Computed values

Sr3GaN3 in #176, nitrogen-on-gallium antisite
functional: r²SCAN with HSE06 band edges
emission width at 300 K (hole capture at charge 0): 0.38 eV

orthorhombic iron disilicide, silicon-site indium, site 16g at 0.13 0.23 0.45
functional: r²SCAN with HSE06 band edges
emission width at 300 K (electron capture at charge 0): 0.26 eV

alpha-Al2O3 in R-3c, Al vacancy
functional: r²SCAN with HSE06 band edges
remark: further charges may be stable
emission width at 300 K (electron capture at charge -2): 0.85 eV

tetragonal yttrium oxyfluoride in #129, yttrium-site magnesium
functional: r²SCAN with HSE06 band edges
remark: further charges may be stable
emission width at 300 K (electron capture at charge 0): 0.80 eV